Task: estimate the DFT-PBEsol result for the band of the Si-O stretch of OH bonded to Si (mixed with the symmetric N-C stretch of CH3 bonded to N; one mode per cell) at the reacting site after the step O-H* + HfCp(NMe2)3 → O-Hf(NMe2)3* + CpH on OH-terminated α-cristobalite SiO$_{2}$(101) with 4.9 single Si-OH groups per nm² (slab model with a cell area of 1.6 nm²) (remark: the product may have lower forms).
Answer: mean length of the stretching bonds 1.612 Å